## zinc-blende boron nitride, Zn at the B position, charge 0, spin 1/2, about C3v symmetry, nucleus: B with 4 N at 1.50 to 1.58 Å, 3.19 Å from the atom with the most spin, mean of 6 alike
HSE06 results
remark: in a test radical the isotropic part was over 25% off the all-electron value
principal ¹¹B hyperfine value (smallest in size): -1.36 MHz
principal ¹¹B hyperfine value (middle in size): -2.30 MHz
principal ¹¹B hyperfine value (largest in size): -2.87 MHz
core-polarization part of the isotropic ¹¹B hyperfine coupling: 0.15 MHz

## 4H-carborundum, vanadium at the Si position neighboring B at the C position, 4H polytype, charge -1, spin 1/2, on the quasi-cubic site of C and the quasi-cubic site of Si, about Cs symmetry, nucleus: B with 3 Si at 1.92 to 1.93 Å and 1 V at 2.00 Å, part of the defect, 2.0 Å from the atom with the most spin
HSE06 results
remark: a mean over unlike nuclei or directions; sensitive to the k-mesh; in a test radical the isotropic part was over 25% off the all-electron value
principal ¹¹B hyperfine value (smallest in size): -22.4 MHz
principal ¹¹B hyperfine value (middle in size): -25.0 MHz
principal ¹¹B hyperfine value (largest in size): -26.9 MHz
core-polarization part of the isotropic ¹¹B hyperfine coupling: 4.47 MHz

## wurtzite aluminium nitride, Hf at the Al position neighboring B at the Al position, charge 0, spin 1/2, about C1 symmetry, nucleus: B with 4 N at 1.58 to 1.71 Å, part of the defect, 3.16 Å from the atom with the most spin
HSE06 results
remark: in a test radical the isotropic part was over 25% off the all-electron value
principal ¹¹B hyperfine value (smallest in size): 51.6 MHz
principal ¹¹B hyperfine value (middle in size): 51.7 MHz
principal ¹¹B hyperfine value (largest in size): 60.2 MHz
core-polarization part of the isotropic ¹¹B hyperfine coupling: -1.91 MHz